DFT results

optB86b-vdW on r2SCAN geometries predicts that zinc impurity atoms dissolved in cubic NiSi$_{2}$ (nickel silicide) in Fm-3m (chemical-potential range limited by precipitation of the pure elements or by vacancies forming spontaneously, without other compounds as competing phases) (remark: not checked against measurements) has a Ni-rich equilibrium activation enthalpy of interstitial diffusion, with its most stable site as the zero of energy of 5.20 eV and a Si-rich equilibrium activation enthalpy of interstitial diffusion, with its most stable site as the zero of energy of 4.70 eV.